Calculated properties

At the GGA-PBEsol level, Zr₂Ge(101) (I4/mcm, #140) (t_film = 8.3 Å) shows a work function of 3.51 eV.